{"compound": "In₂NiCo", "space_group": "No. 123", "method": "PBE", "remark": "doubtful: it includes the strain energy of another functional's geometry", "heat of formation [eV atom⁻¹]": 0.06}
{"compound": "cubic Mg₂Ge", "system": "(111) surface, 7.4 Å thin film", "method": "PW91", "E_vac − E_VBM [eV]": 3.43}